Q: What does DFT-LDA give for Zn_Al (site 2 of 2) in ordered In0.5Al0.5Sb in R3m (site fraction 1/8)?
A: The calculated widest gap near the Fermi level is 0.215 eV and the calculated gap between filled and empty levels is 0.000 eV.